| crystal | case | theory | remark | segregation energy from substitutional solution in bulk molybdenum (negative when the solute is bound) [eV] |
|---|---|---|---|---|
| In at the Mo(110)/TiN(001) coincidence interface | solute replacing Mo, d = 1.0 Å from the interface plane, solute density 1/0.84 nm⁻², coincidence cell 12:10, twist 26.2°, ε(TiN) = -1.9%, -4.1% | r²SCAN | not checked against measurements; an idealized interface, with no sites tried inside the TiN | -0.33 |